DFT results

formula; space group; method; remark; lowest optical phonon at the zone centre (negative if imaginary) [cm⁻¹]
MnPd8; I4/mmm; GGA-PBEsol; -; 122.1
Y6AsSe5; C2/m; PET-OMAD-S (machine-learned potential); -; 77.00
PtCu5Zn6 intermetallic; Immm; MACE-MPA-0 (machine-learned potential); -; 68.06
AuAgSn2; P21/m; PET-OMat-S (machine-learned potential); -; 33.64
AgZnGa intermetallic; P3m1; GGA-PBEsol; -; 68.97
Au6AgIn2 intermetallic; P4_2/mnm; PET-OMAD-S (machine-learned potential); -; 31.52
Zr4PtGa intermetallic; P4/mcc; GGA-PBEsol; -; 73.05
WPtNi2 intermetallic; I-4m2; GGA-PBEsol; -; 144.5
Cu2HfSe3; C2/m; MACE-MPA-0 (machine-learned potential); -; 42.55
YRuSb2; P4/nmm; PET-MAD-S 1.6 (machine-learned potential); -; 58.94
Mg5Pd4Ni intermetallic; P4/mmm; MACE-MPA-0 (machine-learned potential); doubtful: it relaxed to a cell whose proportions differ from the given one's by over 8%; 58.62
Hf10Ga6N; P-31m; MACE-MPA-0 (machine-learned potential); -; 31.83